Calculated properties

crystal; space group; case; theory; remark; result
TiNbMoZn; P4mm; (110) surface, 4.6 Å film; PBEsol+DMFT; -; "max. long-lived d moment (PM state) 0.179 Bohr magnetons; highest instantaneous on-site magnetic moment of the d electrons 1.780 Bohr magnetons; quasiparticle mass enhancement 1.141"
IrCo₃Rh₄Mn₄Si₄; P4̄3m; -; PBEsol+DMFT; -; "max. long-lived d moment (PM state) 3.663 Bohr magnetons; highest instantaneous on-site magnetic moment of the d electrons 3.801 Bohr magnetons"
CoAgF₄; Cmmm; zinc at the cobalt position (ZnCo), substitution level 1/4; PBEsol+DMFT; "not the ground state; doubtful: the run may have ended in a false, metastable or unconverged electronic or spin state"; "max. long-lived d moment (PM state) 2.851 Bohr magnetons; highest instantaneous on-site magnetic moment of the d electrons 2.877 Bohr magnetons"
GaCoMn₂; F4̄3m; silicon at the gallium position (SiGa), substitution level 1/8; PBEsol+DMFT; -; "max. long-lived d moment (PM state) 3.328 Bohr magnetons; highest instantaneous on-site magnetic moment of the d electrons 3.539 Bohr magnetons"
CoB; Cmcm; -; PBEsol+DMFT; -; "max. long-lived d moment (PM state) 0.105 Bohr magnetons; highest instantaneous on-site magnetic moment of the d electrons 1.409 Bohr magnetons; quasiparticle mass enhancement 1.310"
Pt₅FePd; Cm; -; PBEsol+DMFT; -; "max. long-lived d moment (PM state) 2.880 Bohr magnetons; highest instantaneous on-site magnetic moment of the d electrons 3.025 Bohr magnetons"
MoTa₃; P4/nmm; -; PBEsol+DMFT; -; "max. long-lived d moment (PM state) 0.110 Bohr magnetons; highest instantaneous on-site magnetic moment of the d electrons 1.716 Bohr magnetons; quasiparticle mass enhancement 1.030"
Co₃Fe₅B₈; Pmm2; manganese at the iron position (MnFe) (site 2 of 5), 20% Mn-doped; PBEsol+DMFT; -; "max. long-lived d moment (PM state) 0.983 Bohr magnetons; highest instantaneous on-site magnetic moment of the d electrons 2.092 Bohr magnetons"